Calculations on a vanadium-for-Ti substitution in delta′-Ti2N (12.5% V substitution) with DFT (r2SCAN) yield a lattice constant a of 4.111 Å, a lattice constant c of 8.758 Å, a mean distance from the doped site to its 3 nearest neighbours of 1.998 Å and a change in volume per atom of -1.938 %.
With r2SCAN+D3(BJ), we obtain for a Zn-for-Ga substitution (site 4 of 5) in In3Ga5Se6S2 in Pm (1 of 10 replaced) a lattice constant a of 6.654 Å, a lattice constant b of 3.832 Å, a lattice constant c of 15.95 Å, a mean distance from the doped site to its 4 nearest neighbours of 2.435 Å and a change in volume per atom of -1.061 %.
With DFT (r2SCAN), we obtain for MgZr12Al3 in P4/mmm a lattice constant a of 4.403 Å and a lattice constant c of 17.59 Å.
Calculations on rock-salt SnTe in Fm-3m with DFT (r2SCAN) yield a lattice constant a of 6.371 Å. Measurements on SnTe (Fm-3m) find a = 6.325 Å (NaCl type).